DFT results

## MgTe3 (P-421m), -3% biaxial strain in the (001) plane, other dimensions held
PET-MAD-S 1.6 (machine-learned potential) results
energy relative to the unstrained cell: 21.73 meV/atom
mean in-plane stress, positive in tension: -3.588 GPa

## CaCu2O4 (I41/a), -4.5% biaxial strain in the (001) plane
MACE-MPA-0 (machine-learned potential) results
energy relative to the unstrained cell: 31.01 meV/atom
mean in-plane stress, positive in tension: -10.44 GPa

## BaTiO3 (Amm2), -2.4% biaxial strain in the (100) plane
r²SCAN results
energy relative to the unstrained cell: 9.644 meV/atom
mean in-plane stress, positive in tension: -5.043 GPa

## Co3Pt2Si10 (I4/mmm), -1.5% biaxial strain in the (100) plane
PET-OMat-S (machine-learned potential) results
energy relative to the unstrained cell: 5.087 meV/atom
mean in-plane stress, positive in tension: -3.921 GPa

## Cu2FeSiTe4 (Fmm2), +0.8% biaxial strain in the (001) plane
SevenNet-0 (machine-learned potential) results
energy relative to the unstrained cell: 0.388 meV/atom
mean in-plane stress, positive in tension: 0.301 GPa

## Mg5O6Zn (P2/m), +1.5% shear strain between [001] and [100]
GGA-PBE results
energy relative to the unstrained cell: 0.641 meV/atom
shear stress: 1.403 GPa

## MnO6Sr2Ti (P4/mmm), +4.5% shear strain between [110] and [001]
PET-OMat-S (machine-learned potential) results
remark: not the ground state
energy relative to the unstrained cell: 7.962 meV/atom
shear stress: 4.734 GPa

## ordered CdS0.5Se0.5 (R3m), +1% biaxial strain in the (0001) plane
Stillinger-Weber (force field) results
energy relative to the unstrained cell: 2.024 meV/atom
mean in-plane stress, positive in tension: 1.218 GPa

## akimotoite (magnesium metasilicate), +2% uniaxial strain along [0001]
GGA-PBEsol results
energy relative to the unstrained cell: 3.489 meV/atom
uniaxial stress, positive in tension: 6.329 GPa

## ordered ScIn0.5Ga0.5O3 (R3), -1.2% uniaxial strain along [11-20]
MACE-MPA-0 (machine-learned potential) results
energy relative to the unstrained cell: 1.045 meV/atom
uniaxial stress, positive in tension: -2.345 GPa

## ordered LiTa0.5Nb0.5O3 (R3), +0.5% biaxial strain in the (11-20) plane
GGA-PBE results
energy relative to the unstrained cell: 0.301 meV/atom
mean in-plane stress, positive in tension: 1.214 GPa

## Co3Ni2Si10 (C2/m), -1% uniaxial strain along [010]
MACE-MPA-0 (machine-learned potential) results
energy relative to the unstrained cell: 0.790 meV/atom
uniaxial stress, positive in tension: -1.905 GPa

## wurtzite gallium antimonide, -1% biaxial strain in the (10-10) plane
GGA-PBEsol results
energy relative to the unstrained cell: 2.063 meV/atom
mean in-plane stress, positive in tension: -1.094 GPa

## ordered Sn0.25Si0.75O2 (Immm), -3% biaxial strain in the (010) plane
r2SCAN+D3(BJ)-ATM results
energy relative to the unstrained cell: 36.99 meV/atom
mean in-plane stress, positive in tension: -23.80 GPa

## Al5AsIn2P2Sb4 (Cm), +0.5% uniaxial strain along [100]
MACE-MPA-0 (machine-learned potential) results
energy relative to the unstrained cell: 0.103 meV/atom
uniaxial stress, positive in tension: 0.245 GPa

## BiSbSTe2, sheet, -0.5% biaxial strain in its plane
CHGNet 0.3.0 (machine-learned potential) results
energy relative to the unstrained cell: 0.111 meV/atom
mean in-plane stress, positive in tension: -0.113 N/m